Calculations on AlGa3TeS2Se (Cm) with HSE06+D3(BJ) (remark: doubtful: it includes the strain energy of another functional's geometry) yield an excess enthalpy over a mechanical mixture of P3m1 AlGa3Te3Se and P3m1 AlGa3S3Se of 18.13 meV atom⁻¹.